Computed values

Compound	Space group	Functional	Remark	Result
Mg$_{5}$PdAg$_{4}$	P4/mmm	r2SCAN	-	stiffness coefficient c$_{11}$ 98.2 GPa; stiffness coefficient c$_{12}$ 63.9 GPa; stiffness coefficient c$_{13}$ 67.4 GPa; stiffness coefficient c$_{33}$ 86.1 GPa; stiffness coefficient c$_{44}$ 55.9 GPa; stiffness coefficient c$_{66}$ 50.0 GPa
Sr$_{2}$IrCuIn$_{4}$	Amm2	r2SCAN	-	stiffness coefficient c$_{11}$ 95.5 GPa; stiffness coefficient c$_{12}$ 54.2 GPa; stiffness coefficient c$_{13}$ 28.4 GPa; stiffness coefficient c$_{22}$ 107 GPa; stiffness coefficient c$_{23}$ 38.1 GPa; stiffness coefficient c$_{33}$ 63.6 GPa
Ca$_{2}$MgWN$_{4}$	Pmn2$_{1}$	r2SCAN	elastically unstable	stiffness coefficient c$_{44}$ 59.4 GPa; stiffness coefficient c$_{55}$ 49.8 GPa; stiffness coefficient c$_{66}$ -0.9 GPa
C10H5IO3	P-1	r2SCAN+rVV10	-	stiffness coefficient c$_{45}$ -0.2 GPa; stiffness coefficient c$_{46}$ 0.3 GPa; stiffness coefficient c$_{56}$ 0.6 GPa